product complex of the gas-phase silylation Cu(P(CH3)3)(acac) + SiH4 → Cu(P(CH3)3)(SiH3) + Hacac, singlet; Hacac: acetylacetone (enol), acac: acetylacetonate by ωB97M-V//ωB97X-D3(BJ) (remark: not checked against measurements) => enthalpy relative to the separated reactants at 298 K 43.7 kJ mol⁻¹